First-principles data

1. β-Si3N4(0001) with 6.0 NH2 and 6.0 NH per nm², surface N atom (bonded to H and Si, and to Zr of the adsorbate; accepting an H bond from N; 0.1 Å above the adsorbate-free surface's top heavy atom) beside the adsorbed product of the step N-Zr(NEtMe)3* + NH3 → N-Zr(NH2)(NEtMe)2* + HNEtMe (earlier: Zr(NEtMe)4 binds at N-H and loses NEtMe as HNEtMe), coverage 0.67 per nm²: r2SCAN on r2SCAN+rVV10 geometries (remark: the product may have lower forms) ground-state QTAIM charge of N -1.81 e, Bader charge of N with the core hole (hole charge included) -1.48 e
2. gaseous OsF4, name: osmium tetrafluoride: binary-encounter-Bethe (BEB) theory on G0W0 levels//ωB97X-D3(BJ) (remark: not checked against measurements; a ground state's spin is unsure) total EI cross section (12 eV) 0.00735 Å², total EI cross section (15 eV) 0.203 Å², total EI cross section (20 eV) 1.67 Å², total EI cross section (30 eV) 4.62 Å², total EI cross section (50 eV) 7.66 Å², total EI cross section (70 eV) 8.92 Å²
3. Si3N4 on the polar faces of Al0.25Ga0.75N, N atom (bonded to 2 Al at 1.80 to 1.81 Å and 1 Ga at 1.84 Å; 0.0 Å from the defect's centre; 0.9 Å into the Al0.25Ga0.75N from the interface at the N face (000-1) of Al0.25Ga0.75N) at an N dangling bond (backed by two Al and one Ga) (charge -1; 0.9 Å into the Al0.25Ga0.75N from the interface at the N face (000-1) of Al0.25Ga0.75N) in a stack: HSE06 ΔSCF (remark: atoms' shifts narrowly missed their lab check; one small model of the interface) change in the same atom's N 1s binding energy on introducing the defect -2.97 eV
4. Si₂=O• centre in place of the Si₂=N• dangling bond near the interface of Si2N2O on Si(001), z = 3.2 Å into amorphous Si2N2O, with z = 0 at interface 2: HSE06 (remark: one site in one model) total spin magnetization in charge state 0 0.00 μB, length of the shortest bond formed by the O atom, with Si, charge state 0 1.636 Å, atomic charge of O in the intrinsic atomic orbital basis, charge state 0 -0.90 e
5. H2O2-induced Ge–Ge bond oxidation in a Ge(OH)F2-GeH3 cluster modeling elemental Ge under aqueous conditions, 3 additional explicit water molecules, 1 M etchant, stepwise oxidation: ωB97M-V/C-PCM//B3LYP-D4 (remark: this method missed its lab check; the change with temperature is unreliable; B3LYP-D4 and ωB97M-V disagree, so the saddle may be misplaced; a lower path may exist; ωB97M-V's barriers for Ge and SiGe are far above those from measured etch rates) log10 of the pseudo-first-order Eyring rate constant per bond in s⁻¹ at 80 °C and 1 mol/L etchant -4.3
6. chlorine transfer to the surface (TiCl4* → TiCl3* + Cl*) on Si-terminated C54-TiSi2(111) with an initial H adatom density of 17.6 nm⁻², cell cross-section 1.36 nm^2: harmonic transition-state theory on RPBE//rev-vdW-DF2 (remark: the layer has a lower arrangement that the search missed; the barrier may be too high, as the path starts above the reactants' lowest state; the surface itself rearranges; the search may have missed a lower arrangement of the layer; may include a further rebuilding of the surface; may be too fast, as any rise to the separated fragments isn't counted) decadic logarithm of the reactive sticking coefficient at 300 °C in the absence of blocking by the layer -16.0
7. monoclinic HfO2(001) on amorphous SiO2, O atom (bonded to 1 H at 0.96 Å and 2 Hf at 2.12 to 2.16 Å; bonded to the added H; 0.2 Å into the monoclinic HfO2 from the interface) at an O vacancy with added 2 H (charge +4; 0.1 Å into the amorphous SiO2 from the interface) in a stack: HSE06 (remark: one small model of the interface; the passivant doesn't stay bonded at the defect) IAO-derived net atomic charge q(O) in the ground state -0.78 e
8. Pca2₁ Hf0.5Zr0.5O2 with Mg on 3.12% and W on 3.12% of the cation sites, cell relaxed to zero stress, single Hf15Zr15MgWO64 SQS, all units switched together through Pbcm, oxygen penetrating the cation planes: r2SCAN (remark: the same calculation in r2SCAN+rVV10 missed its lab check; real films switch at far lower fields) theoretical intrinsic coercivity from the steepest slope of the polarization-reversal path, forward 16.9 MV/cm, Ec,int from the path's maximum slope, backward direction 16.9 MV/cm
9. the reaction AlCpCl2* → AlCl2* + (Cp)* on Al/Cu-terminated θ-CuAl2(101): r2SCAN+rVV10//rev-vdW-DF2 (remark: the same calculation in rev-vdW-DF2 missed its lab check) activation barrier relative to the adsorbed reactant 0.46 eV, transition-state energy referenced to the vapour-phase reactant -1.34 eV
10. bilayer of WSiGeN4 (N-Ge-N-W-N-Si-N from the bottom) on WSiGeN4 (N-Si-N-W-N-Ge-N from the bottom) in AbBcBbA BaAcAaB stacking, bottom-up stacking notation, uppercase anions: optB86b-vdW (remark: not checked against measurements) valence band edge Ev relative to the vacuum above the top surface -5.041 eV, CB edge position vs. top vacuum level -3.497 eV
11. zinc-blende indium phosphide (F-43m), Pt(i), defect conc. 1E20/cm³, charge 0: r2SCAN + T-matrix and Boltzmann transport (remark: this method missed its lab check; rough, as an atom is too loosely held to be harmonic) lattice thermal conductivity reduction at room temperature 83 %, increase in inverse thermal conductivity at room temperature 74 m K/kW
12. an O vacancy near the interface of amorphous La2O3 on amorphous HfO2, 5.2 Å into the amorphous HfO2 from interface 2, at a site bonded to 3 Hf, Fermi level at the VBM of amorphous La2O3, against O2 molecules: r2SCAN (remark: one site in one model; not checked against measurements) ΔEf, charge state -1 9.90 eV, ΔEf, charge state -2 13.50 eV
13. TiN(100) (clean surface), surface N atom (bonded to 5 Ti, and to B of the adsorbate; 0.1 Å above the adsorbate-free surface's top heavy atom) beside intact adsorbed BMe3, θ = 0.86 nm⁻²: PBEsol ΔSCF on r2SCAN+rVV10 geometries (remark: its lab check passed, but had no case like this) N 1s core-level binding energy relative to EF (calibrated against one experimental peak) 397.39 eV, ΔBE(N 1s) vs. the substrate peak -0.04 eV
14. Ru_Co substitutional defect at the Σ3 (112)/[1-10] symmetric tilt GB in fluorite CoSi2, with 0.96 solute atoms per square nanometre: r2SCAN minimum Ru–Si separation 2.39 Å, Bader charge qB of the Ru impurity -1.22 e, additional expansion perpendicular to the boundary plane vs. the clean boundary 0.03 Å
15. a-InGaZnO4 (cooling rate 270 K/ps), In atom (neighbours O at 2.07, 2.13, 2.15, 2.17 and 2.17 Å; nearest metal Ga at 3.08 Å; 3.81 Å from the defect) at interstitial H (charge +1; as a hydroxyl; nearest metals Zn at 2.6 Å, In at 2.6 Å, In at 2.7 Å, Zn at 2.9 Å and Ga at 3.2 Å): LAK on r2SCAN geometries (remark: such values missed their lab check, which had only other elements; a learned potential made the glass; includes a lasting rearrangement of the glass) indium-115 quadrupolar coupling C_Q 167 MHz, EFG asymmetry parameter η 0.25
16. bare monoclinic WO3(001) substrate, ordered monolayer of the phosphonic acid C7H9O3P (R-PO(OH)2 → RPO3H* + H*, R = benzyl, H* on a surface anion): BEEF-vdW on rev-vdW-DF2 geometries (remark: not checked against measurements; a small difference, which magnifies errors; at one density or more, protons moved, so the layer isn't quite the equation's product) ΔE_rxn per additional molecule for a coverage change from 1.84 to 3.69 nm⁻² (exothermic if negative) -1.8 eV
17. one Sr atom on free-standing monolayer 1H-MoTe2 with one Te vacancy in the upper face, where it lands from above: r2SCAN+rVV10 QB(Sr) 1.42 e, Sr magnetic moment (Hirshfeld) 0.12 μB, M_tot 2 μB, shortest Sr–Mo interatomic distance 3.33 Å, shortest Sr–Te interatomic distance 3.52 Å
18. zinc blende AlN with Ga on 4.17% of the cation sites and Gd on 4.17% of the cation sites, stress-free, one quasi-random Al44Ga2Gd2N48 cell: r2SCAN+rVV10 volume per cation 21.44 Å^3
19. intermediate II of the aqueous-phase cleavage of Si–N in SiF3–N(SiH3)2 (silicon nitride cluster) by the F⁻ anion, 6 further explicit waters, etchant at 1 mol/L, associative path; at this point: adduct: B3LYP-D4/C-PCM Si-N bond distance (bond to the leaving group) 1.814 Å, new-bond length d(Si–O) 1.911 Å, angle between the newly bound group and the leaving group at the reaction center 90 degrees
20. dinickel silicide (Ni2Si) (Pnma), freestanding 0.74-nm-thick (100)-oriented thin film, atomic layers: 18, termination: Ni on both faces, as-cut spacing to next Ni layer: 0.63 Å, temperature: 300 K, transport direction: [001]: RPBE on rescaled r2SCAN geometries (remark: not checked against measurements) width-normalised Sharvin conductance GSh/W 5.02 G₀/nm, conductance per unit cross-section in the ballistic limit 0.515 ×10¹⁵ S/m², ballistic conductance per unit area relative to bulk 0.874, conductivity normalised by its bulk value at the same constant τ 0.589
21. Sb substituting for Ta in amorphous Ta4N, site-averaged: RPBE on r2SCAN geometries (remark: not checked against measurements; a learned potential made the glass; some hops differ from the host atom's; only 2 sites gave a value; sites were chosen for an easy hop of the host's atom) binding energy to a neighboring Ta vacancy (positive = attractive) 0.29 eV
22. nickel monosilicide (NiSi) (Pnma), freestanding 1.11-nm-thick (001)-oriented thin film, 16 atomic planes, both surfaces ending in Si 0.59 Å above the adjacent Ni plane as cut, ordered Cl overlayer adsorbed on the upper surface at a coverage of 5.9 atoms nm⁻²: r2SCAN relaxed interlayer distance between layers 1 and 2 from the top 0.641 Å, relaxed interlayer distance between layers 2 and 3 from the top 0.598 Å, relaxed interlayer distance between layers 3 and 4 from the top 0.448 Å
23. the reaction Rh(acac)3* + O* → Rh(acac)2* + CH3C(O)2CHC(CH3)O* on Rh(211), acac: acetylacetonate: harmonic transition-state theory on rev-vdW-DF2 (remark: this method missed its lab check on barriers; only an estimate, as no saddle converged) log10 of the forward reaction rate per site in s⁻¹ at unit coverages and 200 °C -10.9, log10 of the forward reaction rate per site in s⁻¹ at unit coverages and 300 °C -6.6, log10 of the forward reaction rate per site in s⁻¹ at unit coverages and 400 °C -3.6, log10 kb (s⁻¹ per site, unit coverages) at 300 °C -19.9
24. BiSbTe3 (P2/m), Cu(i), ordered structure, atoms exchanged with the bulk elements: r2SCAN+rVV10 with HSE06 band edges (remark: an unsure finite-size correction; a lower state may be missing; not checked against measurements) formation energy for EF in the middle of the band gap 0.55 eV, thermodynamically stable charge state at EF = E_VBM + Eg/2 1 e